DFT results

Within r2SCAN+rVV10, Cs5HgBi2 [C2/c] is found to have a volume of 52.4 Å³ per atom.
Rb2Cu3NiF12 [C2] was studied in r2SCAN+U, where its nearest neighbours (Cu–F) equals 1.87 Å, its nearest neighbours (Ni–F) equals 1.97 Å and its nearest neighbours (Rb–F) equals 2.99 Å.
LiDyO2 [Pnma] was studied in r2SCAN meta-GGA, where its electron density of states mass equals 1.3 m_e, its effective density of conduction states at 300 K equals 3.8e+19 per cm³, its distance to the next conduction band equals 0.00 eV, its hole mass equals 3.9 m_e, its hole density of states mass equals 8.2 m_e and its effective density of valence states at 300 K equals 5.9e+20 per cm³.
Within r2SCAN meta-GGA, ZrPtGa2 [Cmcm] is found to have a unscreened plasma energy of free electrons of 4.05 eV, a least unscreened plasma energy over polarisations of 3.55 eV, a lowest plasmon of 16.71 eV, a sunlight absorbed by an opaque piece of 46 %, a daylight through a 10 nm film of 22 % and a width of hyperbolic range of 0.00 eV.
Within r2SCAN meta-GGA, Ti2OsPdSb2 [I-42d] is found to have a field gradient Vzz (Ti) of -3.06 ×10²¹ V/m², a field gradient's asymmetry (Ti) of 0.86, a quadrupole coupling size (Ti) of 18.3 MHz, a highest NQR line (Ti) of 3.60 MHz, a field gradient Vzz (Sb) of -3.08 ×10²¹ V/m² and a field gradient's asymmetry (Sb) of 0.96.
Within r2SCAN meta-GGA, YIrGa2 [Cmcm] is found to have an absorption of a small sphere in water (400 to 700 nm) of 18 μm²/μm³ and an absorption of a small sphere in water (700 to 1350 nm) of 6.1 μm²/μm³.
Within r2SCAN meta-GGA, MgTaPd14 [P4/mmm] is found to have a states at Fermi level with spin-orbit coupling of 0.81 per eV per atom.
Within r2SCAN meta-GGA, UAu2Si2 [P4/nmm] is found to have a mean Bader basin volume (U) of 21.8 Å³, a mean Bader basin volume (Au) of 22.6 Å³ and a mean Bader basin volume (Si) of 14.0 Å³.
Cs3U2O7 [Cmcm] was studied in r2SCAN+U, where its nearest neighbours (U–O) equals 1.92 Å and its nearest neighbours (Cs–O) equals 3.11 Å.
Within r2SCAN meta-GGA, Tl2CuMnS4 [Fddd] is found to have a mean electron mass of 1.50 electron masses.
Within r2SCAN+rVV10, Ag2AlGeSe4 [I-4] is found to have a nearest neighbours (Al–Se) of 2.40 Å, a nearest neighbours (Ge–Se) of 2.54 Å and a nearest neighbours (Ag–Se) of 2.62 Å.
V2GaN [R3m] was studied in r2SCAN meta-GGA, where its net moment equals 0.00 μB per atom.
Within r2SCAN meta-GGA, BaIr2PdGa4 [R-3m] is found to have an elastic constant (C11) of 197 GPa, an elastic constant (C12) of 83.1 GPa, an elastic constant (C13) of 51.0 GPa, an elastic constant (C33) of 122 GPa, an elastic constant (C44) of 44.2 GPa and an elastic constant (C14) of -20.1 GPa.
ScPt2Cu [Pmmm] was studied in r2SCAN meta-GGA, where its mean Bader basin volume (Sc) equals 9.4 Å³, its mean Bader basin volume (Pt) equals 20.2 Å³ and its mean Bader basin volume (Cu) equals 11.3 Å³.
Ba2FeAs2O6 [C2/m] was studied in r2SCAN+U, where its electron mass (at 24° from c) equals 0.76 m_e, its electron mass (along b) equals 2.0 m_e and its electron mass (at 10° from [101]) equals 2.4 m_e.
Within r2SCAN meta-GGA, BaMgIrIn2 [P4/mmm] is found to have a mean interband ε2 from 800 to 2500 nm of 9.2.
Within r2SCAN meta-GGA, YMgAu2Ga2 [P-3m1] is found to have a mean Bader basin volume (Y) of 15.9 Å³, a mean Bader basin volume (Mg) of 6.0 Å³, a mean Bader basin volume (Au) of 28.6 Å³ and a mean Bader basin volume (Ga) of 18.2 Å³.
Within r2SCAN meta-GGA, Na2Be2F7 [C2/m] is found to have a magnetisation of 0.082 T.
La2CuGa7 [P-4m2] was studied in r2SCAN meta-GGA, where its nearest neighbours (Ga–Ga) equals 2.49 Å, its nearest neighbours (Cu–Ga) equals 2.53 Å and its nearest neighbours (La–Ga) equals 3.31 Å.
Within r2SCAN+U, Na2V3O5(PO4)2 [Pccn] is found to have a computed band gap of 1.25 eV.
VNi9Ge2 [P4/mmm] was studied in r2SCAN meta-GGA, where its volume equals 11.0 Å³ per atom.
Cs2CdO2 [C2/m] was studied in r2SCAN+rVV10, where its field gradient Vzz (Cd) equals -30.0 ×10²¹ V/m² and its field gradient's asymmetry (Cd) equals 0.98.
Within r2SCAN+U, Na2InCrF8 [Cmmm] is found to have a mean Bader charge (Na) of 0.91 e, a mean Bader charge (In) of 2.19 e, a mean Bader charge (Cr) of 2.07 e and a mean Bader charge (F) of -0.76 e.
Within r2SCAN meta-GGA, La12Co6Ag [Im-3] is found to have a quadrupole coupling size (Co) of 36.0 MHz and a highest NQR line (Co) of 7.69 MHz.